Simulation summary

formula	space group	functional	elastic stiffness c11 [GPa]	elastic stiffness c12 [GPa]	elastic stiffness c13 [GPa]	elastic stiffness c33 [GPa]	elastic stiffness c44 [GPa]
Ti₂TaRu₃	P4/mmm	SevenNet-l3i5 (machine-learned potential)	300.8	198.9	213.0	298.9	-27.19
PbZn₂PAs	P4mm	PET-OMat-S (machine-learned potential)	83.47	18.51	31.95	73.88	-6.52